DFT results

Cu7Pb [Fm-3m, no. 225] by DFT (PBEsol) -> volume per atom 13.2 A^3/atom